Simulation summary

With DFT-r2SCAN, we obtain for CdZn2Ge3As2P4 (Fdd2) a ΔH_f of -0.22 eV/atom.

Calculations on monoclinic ordered Cs₁.₅Na₀.₅PdC₂ (Cm, no. 8) with DFT-r2SCAN yield a ΔH_f of 0.00 eV/atom.

With r2SCAN+rVV10, we obtain for TlAgTe (Pnma) a ΔH_f of -0.24 eV/atom. As measured, TlAgTe (Pnma) has a formation enthalpy of -62.8 kJ/mol (298 K, EMF).

With r2SCAN+rVV10, we obtain for orthorhombic Ag₃AuGa₄Te₈ (P222₁, no. 17) a ΔH_f of -0.28 eV/atom.

With DFT-PBEsol, we obtain for trigonal CaMg₂Hg₆ (P-3m1, no. 164) a ΔH_f of -0.31 eV/atom.

Calculations on LaSmO2Te (P3m1) with DFT-HSE06 yield a ΔH_f of -3.04 eV/atom.

With DFT-r2SCAN, we obtain for tetragonal MnCrN₂ (P4/mmm, no. 123) a ΔH_f of -0.72 eV/atom.

Calculations on cubic Ba₂BiHgO₆ (Fm-3m, no. 225) with r2SCAN+rVV10 yield a ΔH_f of -1.73 eV/atom.